## amorphous 1:3:6 indium-gallium-zinc oxide, Ga atom (bonded to 4 O; 3.25 Å from the defect) at an O vacancy (charge +2; the missing O was bonded to 2 Ga and 2 Zn; nearest metals Zn at 2.1 Å, Ga at 2.5 Å, Zn at 2.5 Å, Ga at 3.3 Å and Ga at 3.3 Å)
LAK on r2SCAN geometries results
remark: such values missed their lab check; a learned potential made the glass; includes a lasting rearrangement of the glass
C_Q(⁷¹Ga): -15.6 MHz

## antipolar orthorhombic (Pbca) ZrO2 with Ce on 12.5% of the cation sites, clamped to the polar phase's (111) plane at 0% biaxial strain, in its own lowest orientation, one quasi-random Zr28Ce4O64 cell
r2SCAN+rVV10 results
average QTAIM atomic charge of Ce: 2.41 e
average QTAIM atomic charge of Zr: 2.69 e
average QTAIM atomic charge of O: -1.33 e

## alpha-Al2O3 (R-3c), vanadium (V, which isn't a vacancy) on Al's site, charge +1, spin 1/2, about C1 symmetry, nucleus: Al with 6 O at 1.83 to 2.00 Å, 2.83 Å from the atom with the most spin
DD-PBE0 on HSE06 geometries results
remark: the isotropic part lacks core polarization
isotropic hyperfine parameter a for ²⁷Al: 12.4 MHz
b(²⁷Al) = (A$_∥$ − A$_{iso}$)/2: 1.15 MHz

## bare rutile GeO2(110), ordered monolayer of the phosphonic acid C10H6F17O3P (R-PO(OH)2 → RPO3H* + H*, R = 1H,1H,2H,2H-perfluorodecyl, H* on a surface anion), 3.74 molecules per nm², 2 per cell
rev-vdW-DF2 results
remark: this kind of calculation missed its lab check; sensitive to the slab's thickness; such tilts were far too large; a proton has passed between the heads, so the equation gives their average form
avg. tail tilt vs. surface normal: 20 deg

## TiSi$_2$ (titanium disilicide) (Fddd, no. 70), C54 structure, axes b < a < c, in hydrostatic tension
DFT (r2SCAN) results
hydrostatic stress σ$_h$ (tension positive) at 0.8% average linear strain: 3.32 GPa
hydrostatic stress σ$_h$ (tension positive) at 2% average linear strain: 7.60 GPa
hydrostatic stress σ$_h$ (tension positive) at 4% average linear strain: 13.2 GPa
hydrostatic stress σ$_h$ (tension positive) at 6% average linear strain: 17.2 GPa
hydrostatic stress σ$_h$ (tension positive) at 8% average linear strain: 20.0 GPa

## Ti5Si3 (P63/mcm), Hf on Si's site, rich limits set by the pure elements or spontaneous vacancies, ignoring other compounds
DFT (r2SCAN) results
remark: not checked against measurements
solution energy of Hf under Ti-rich conditions, relative to bulk Hf: 1.99 eV
solution energy of Hf under Si-rich conditions, relative to bulk Hf: 4.16 eV

## amorphous 1:4:1 indium-gallium-zinc oxide, O atom (bonded to 1 In, 1 Ga and 2 Zn; 3.32 Å from the defect) at an O vacancy holding one H (charge -1; as H on metal; the missing O was bonded to 2 Ga; nearest metals Ga at 1.9 Å, Ga at 2.3 Å, Zn at 2.6 Å, Ga at 2.9 Å and Zn at 3.0 Å)
HSE06 on r2SCAN geometries results
remark: such values missed their lab check; a learned potential made the glass; metals trap two of the electrons, and in HSE06 such forms are almost never as stable as charge +1; the sign means little, as η is near 1
¹⁷O QCC (C_Q): -2.30 MHz

## HfS2 (P-3m1) with Nb on 2.08% of the Hf sites (3.1×10²⁰ cm⁻³), bulk layered crystal, periodic array of neutral dopants, at the undoped r2SCAN+rVV10 lattice, site symmetry 2/m
r2SCAN+rVV10 results
remark: not checked against measurements; another form is close in energy, and other methods may prefer it
mean stress-free linear lattice strain: -0.060 %
stress-free strain along c: -0.006 %
in-plane lattice strain (⊥ c) on relaxing the cell: -0.087 %
Δa/a per unit doping concentration: -1.94 Å3
calculated lattice-strain contribution to the doping-induced band gap change: -0.006 eV